1. BiSb5Te9 [P3m1]: LDA computed energy gap between occupied and unoccupied states 0.121 eV